Q: What does r2SCAN on r2SCAN+rVV10 geometries give for a vacuum-separated Hf<sub>0.5</sub>Zr<sub>0.5</sub>O<sub>2</sub> (011) slab containing 3 cation planes and constructed from the antipolar orthorhombic structure (space group Pbca) (indices defined for lattice constants 10.0, 5.2, 5.1 Å, hafnium and zirconium occupying alternate planes, nothing adsorbed) (remark: not checked against measurements; the film left that phase as it relaxed, and what it became depends on the search)?
A: The slab energy in excess of the bulk crystal divided by the total area of both surfaces is 1.487 J/m^2, the ΔE vs. bulk monoclinic (P21/c) is 1170.2 meV per cation and the abs(E<sub>vac</sub>(top face) − E<sub>vac</sub>(bottom face)) is 0.64 eV.

Q: What does PBEsol on r2SCAN+rVV10 geometries give for a free-standing (001) film of 6 cation layers cut from tetragonal (P42/nmc) ZrO2 (indexed on a 3.6 × 3.6 × 5.2 Å cell, with 3 H2O taken up on each face per 26 Å² cell) (remark: not checked against measurements; the film left that phase as it relaxed, and what it became depends on the search)?
A: The surface excess energy per unit area relative to the parent crystal and gaseous H<sub>2</sub>O at 0 K, averaged over both sides is -0.631 J/m^2 and the E<sub>form</sub> from bulk monoclinic P21/c and free molecular H<sub>2</sub>O at 0 K is -91.0 meV per cation.

Q: What does r2SCAN on r2SCAN+rVV10 geometries give for a Pca2_1 HfO<sub>2</sub> (101) slab in vacuum (8 cation layers) (polar axis [001], (1×2) surface cell of 73 Å² with 3 × (F⁻ adsorbed on the P+ surface, F substituted for O on the P− surface)) (remark: not checked against measurements; includes the effect of the field from its faces' net charge)?
A: The surface excess energy per unit area, averaged over the top and bottom surfaces and referenced to the crystal and free HF and H<sub>2</sub>O at 0 K is 0.906 J/m^2, the total energy referenced to the monoclinic (P21/c) bulk crystal and isolated HF and H<sub>2</sub>O at T = 0 K is 319.0 meV per cation and the energy change relative to the clean slab per surface charge pair added, with HF uptake and H<sub>2</sub>O release (negative if favourable) is -3.611 eV.